1. orthorhombic K3InP2 (space group Ibam, No. 72), Ga_{In}, 25% Ga: HSE length of lattice vector a 7.725 Å, lattice parameter b 14.33 Å, c-axis length 6.776 Å, average distance from the dopant site to its 4 nearest neighbors 2.488 Å, relative variation of the volume per atom -1.686 %
2. trigonal Ni2CuIn2 (space group P3m1, No. 156): r²SCAN E_form -0.07 eV/atom
3. hexagonal Ti4GaAlN2 (space group P-6m2, No. 187), Al_{Ti}× (site 2 of 2), 32-atom cell: HSE N(E) within ~0.4 eV of E_F 0.307 states/eV per atom
4. orthorhombic ordered Hf0.5Ti0.5Si2 (space group Pmma, No. 51), Si_{Ti}×, 48-atom cell: optB88-vdW N(E) within ~0.4 eV of E_F 0.267 states/eV per atom
5. monoclinic B5As3Sb2 (space group C2, No. 5), (100) face, 11.7 Å film: HISS calculated E_g 0.86 eV
6. tetragonal Sr4CaCdP2Bi2 (space group P4/mmm, No. 123): SevenNet-l3i5 (machine-learned potential) average volume per atom 34.9 Å³ per atom
7. CaZnIn4, (110)-oriented film, about 13 Å thick (on the ordered crystal's own axes), with Li for the outermost Ca: LDA N(E) within ~0.2 eV of E_F 0.378 states/eV per atom
8. SrSnS2 (space group Pmn21): optB86b-vdW calculated E_g 0.63 eV